ZnIn4As4S [R3m] by DFT-LDA → V/N 26.0 Å³ per atom
Sn3Cu2In [P-6m2] by HSE (remark: doubtful: it includes the strain energy of another functional's geometry) → heat of formation 0.18 eV per atom
cubic MgO₂ by GGA-PBEsol → low-frequency dielectric constant 6.5
MgPd2Ga [Cmcm] by DFT-LDA (remark: doubtful: it includes the strain energy of another functional's geometry) → heat of formation -0.72 eV per atom
MoTlOCl4 [C2], -1.5% biaxial strain in the (100) plane by HSE → maximum local spin moment 0.856 μB
AgTlSnCl₆ (silver thallium tin chloride) [P312, trigonal] by GGA-PBEsol → harmonic average of the effective mass of holes over crystal directions 1.512 mₑ, Hill shear modulus 5.08 GPa, Hill-averaged Young's modulus 13.93 GPa, elastic stiffness constant C11 32.11 GPa, elastic stiffness constant C12 21.85 GPa, elastic stiffness constant C13 13.21 GPa
CsCl-type MnPd, +2.4% biaxial strain parallel to (001), zero out-of-plane strain by rev-vdW-DF2 (remark: not the ground state) → magnetic moment 2.22 μB/atom
Ga₂S₂Te₂Zn [C2, monoclinic] by HISS → elastic-constant Debye temperature T_D 263.6 K
La₂GaAl₂Ge (lanthanum gallium aluminum germanide) [P6̄m2, hexagonal] by HSE → density of states within about 0.2 eV of the Fermi energy 0.370 states/eV per atom
AlAs₂Ga₂N [Imm2, orthorhombic], under uniaxial strain of +0.75% in the [100] direction by SevenNet-l3i5 (machine-learned potential) → V/N 18.6 Å³ per atom
Ba₄MnZn₃Ge₄ (barium manganese zinc germanide) [I4̄2m, tetragonal] by GGA-PBEsol → density of states within about 0.4 eV of the Fermi energy 0.321 states/eV per atom, spin polarization P close to the Fermi level 3.86 %, Hill shear modulus 22.98 GPa, Hill-averaged Young's modulus 55.66 GPa, elastic stiffness constant C11 83.60 GPa, elastic stiffness constant C12 1.79 GPa
LiIrS₂ (lithium iridium sulfide) [P3̄m1, trigonal] by rev-vdW-DF2 → B_0 79 GPa
MgSe (magnesium selenide) [P4₂/mnm, tetragonal] by CHGNet 0.3.0 (machine-learned potential) (remark: doubtful: the cell's symmetry or starting geometry may have kept it from a lower structure) → V/N 28.0 Å³ per atom
inverse Heusler Mn₂RuSn [F4̄3m, cubic], -1.5% biaxial strain parallel to (111), zero out-of-plane strain by r²SCAN → avg. NN distance r_NN 2.694 angstrom, smallest first-neighbour distance of tin 2.699 angstrom, distance from tin to the furthest atom in its first coordination sphere 2.725 angstrom
Heusler GaNbRu₂ [Fm3̄m, cubic], constrained to the NbRu₂Al lattice by AM05+SOC → theoretical E_g 0.00 eV
ZrVSi (zirconium vanadium silicide) [P4/nmm, tetragonal] by SCAN → heat of formation -0.80 eV per atom
Zr-Ti-Zn compound Zr₃Ti₂Zn [P4/mmm, tetragonal] by GGA-PBEsol (remark: without LO-TO splitting) → highest phonon wavenumber at q = 0 (without LO–TO splitting) 229 1/cm
Pd₂Te (palladium telluride) [P6₃/mmc, hexagonal] by r²SCAN → density 9.660 g/cm³, avg. NN distance r_NN 2.698 angstrom, length of lattice vector a 3.958 angstrom, cell length c 8.629 angstrom, average nearest-neighbor distance at the 7-coordinate Pd site 2.725 angstrom
PtPdSe₄ (platinum palladium selenide) [P2₁/c, monoclinic], +1.5% equibiaxial strain in (001) by HSE → theoretical direct gap E_g,dir 1.379 eV
Ti2InN [R3m], on the lattice of Hf2InN by r²SCAN → lowest optical phonon frequency at Γ (imaginary shown as negative) 62.89 1/cm
GaO [Immm] by GGA-PBEsol → lowest optical phonon frequency at Γ (imaginary shown as negative) 150.8 1/cm, isotropic average of the lattice thermal conductivity tensor at 300 K 15.94 W/(m K), average lattice thermal conductivity of the isotopically pure crystal at 300 K 16.05 W/(m K)
Zr-Al compound ZrAl₂ [P6/mmm, hexagonal], under uniaxial strain of -4.5% in the [11̄00] direction by HSEsol → lowest optical phonon frequency at Γ (imaginary shown as negative) 134.8 1/cm
CuSiPS [R3m] by GGA-PBEsol → B_0 100 GPa
BaMgMoO₆Sr [F4̄3m, cubic] by r²SCAN+D3(BJ) → theoretical E_g 2.47 eV
PdPt₃Si₄Ti₂Zr₂ [Fmm2, orthorhombic] by PET-OMat-S (machine-learned potential) → heat of formation -0.90 eV per atom
Zr-Ru-Zn compound Zr₂RuZn [P4/mmm, tetragonal], constrained to the Ti₂RuZn lattice by r²SCAN → avg. NN distance r_NN 2.679 angstrom, average nearest-neighbor distance at the 14-coordinate Zr site 2.858 angstrom
Zr₃Pd₄Sb₄ (zirconium palladium antimonide) [I4̄2m, tetragonal] by SCAN (remark: doubtful: it includes the strain energy of another functional's geometry) → heat of formation -0.92 eV per atom
ordered MoSe₀.₂₅Te₁.₇₅ [Cm, monoclinic] by rVV10 (remark: doubtful) → CBM effective mass 0.63 mₑ
Ca-Pd-Ni-Zn compound Ca₂PdNiZn [Imm2, orthorhombic], at 20 GPa by HSE → lowest optical phonon frequency at Γ (imaginary shown as negative) 114.7 1/cm
S₅TeW₃ [Cm, monoclinic] by mBEEF → theoretical E_g 1.07 eV
Rb2YScSe4 [P2/m], -1.2% uniaxial strain along [001] by r²SCAN (remark: without LO-TO splitting) → highest phonon wavenumber at q = 0 (without LO–TO splitting) 245 1/cm
Ga2B2AsSb3 [R3m] by GGA-PBEsol (remark: without LO-TO splitting) → highest phonon wavenumber at q = 0 (without LO–TO splitting) 593 1/cm